crystal, symmetry, case, method, strain component in the direction normal to (001) [%]
FeSn2, I4/mcm, -1.6% equibiaxial strain in (001), PBEsol, 0.888